With r²SCAN+SOC, we obtain for Zr5CuPb3 (P63/mcm) a density of electronic states g(E) within roughly 0.4 eV on either side of the Fermi level of 0.736 states/eV per atom.
With LDA, we obtain for Ba3HfNb2O9 (P4/mmm) a density of electronic states g(E) within roughly 0.4 eV on either side of the Fermi level of 0.172 states/eV per atom.
Calculations on NbHf3O8 (Amm2) with PBEsol (remark: doubtful) yield a density of electronic states g(E) within roughly 0.4 eV on either side of the Fermi level of 0.301 states/eV per atom.
Calculations on TaSiC2 (P3m1) (biaxial ε∥ = +2%, (0001) plane) with r2SCAN yield a density of electronic states g(E) within roughly 0.4 eV on either side of the Fermi level of 0.261 states/eV per atom.
Calculations on Hf3CN2 (P21/m) (+2% biaxial strain in the (001) plane) with r2SCAN yield a density of electronic states g(E) within roughly 0.4 eV on either side of the Fermi level of 0.246 states/eV per atom and a ⟨σ∥⟩ (tension positive) of 10.64 GPa.
Calculations on CrWTaC (P-3m1) (P-3m1-type order, 17% pairs of dissimilar atoms) with rSCAN yield a density of electronic states g(E) within roughly 0.4 eV on either side of the Fermi level of 0.712 states/eV per atom.
Calculations on Cr5B2Si (I4/mcm) with vdW-DF yield a density of electronic states g(E) within roughly 0.4 eV on either side of the Fermi level of 0.977 states/eV per atom.
Calculations on Al2In4N5P (Cm) with PBEsol yield a density of electronic states g(E) within roughly 0.4 eV on either side of the Fermi level of 0.061 states/eV per atom.